DFT results

Calculations on the reaction WCl5 → WCl4* + Cl* on a-SiO2 (4.1 OH/nm²) (simulation cell cross-section 1.45 nm²) with r²SCAN+rVV10 (remark: one patch of a glass that a learned potential made; the slab has a lower form) yield a Cl–Si separation at the saddle point for the bond that forms of 2.46 Å, a dTS(Si–O) of the bond cleaved in the reaction of 2.15 Å and a lower bound on the imaginary frequency of the transition state of 145 cm-1.
Calculations on the reaction SiH2Cl* → SiH2* + Cl* (decomposition of an adsorbed fragment; the group's Cl moves to a surface Si atom that is three or more bonds from its site, and its Si atom bonds to a surface Si atom that is two bonds from its site) at the two atoms of one dimer (Si-SiH2Cl and Si-Cl) on otherwise clean Si(001)-2×1, with one C atom in the nearest like top site that isn't bonded to the site (2.36 nm² cell) with r²SCAN+rVV10 yield a TS distance between the Cl and Si atoms that become bonded of 2.28 Å, a d(Si–Si) at the TS (bond formed) of 3.10 Å, a TS bond length of the Si–Cl bond that is cleaved of 2.53 Å and a lower bound on the imaginary frequency of the transition state of 179 cm-1.
Calculations on the ligand transfer F* + BCl3 → Cl* + BFCl2, which hands Cl to a top Si atom (originally bonded to 3 N and 1 F) on β-Si3N4(0001) with 6.0 F and 6.0 NH per nm² (1.50 nm² cell) with r²SCAN+rVV10 yield a chlorine-silicon distance in the transition-state geometry, for the bond that forms of 2.43 Å, a boron-fluorine distance in the transition-state geometry, for the bond that forms of 1.44 Å, a B-Cl separation at the saddle point (bond broken in the reaction) of 1.94 Å, a F-Si separation at the saddle point (bond broken in the reaction) of 2.23 Å and a lower bound on the imaginary frequency of the transition state of 154 cm-1.